DFT results

LaBiAl2O6 (R3, No. 146), neutral O-site vacancy (site 2 of 2), 40-atom cell / HSE06 / largest shift of a host atom 0.589 Å
NbO, (110) film, about 10 Å thick, with Sb for the outermost Nb / LDA / work function 4.36 eV
RbSc5Te8 (C2/m, No. 12), neutral Te-site vacancy (site 1 of 4), 28-atom cell / HSE06 (remark: doubtful: the k-mesh, or the interpolation on it, may be too coarse) / calculated widest gap near the Fermi level 0.741 eV / net spin moment of the cell 2 μB / largest spin moment on one atom 0.201 μB
Ca2YAl9 (R-3m, No. 166), neutral Al-site vacancy (site 1 of 3), 48-atom cell, from the pure elements / MS0 (remark: doubtful: it includes the strain energy of another functional's geometry) / formation energy 1.43 eV
LiVSi2O6 clinopyroxene (001) surface (C2/c, No. 15), 7.4 Å film / HSE06 (remark: doubtful: it includes the strain energy of another functional's geometry) / surface energy 1.52 J/m2
Ca5H5BrCl9 (P1, No. 1), far pair / HISS+SOC / calculated widest gap near the Fermi level 7.659 eV / calculated gap between filled and empty levels 7.659 eV
Sn6S5 (C2/m, No. 12) / r2SCAN-L (remark: doubtful: it includes the strain energy of another functional's geometry) / formation energy -0.33 eV/atom
Pd2ZnIn2 (100) surface (P4/mbm, No. 127), 3.4 Å film / PET-OMAD-S (machine-learned potential) / surface energy 1.28 J/m2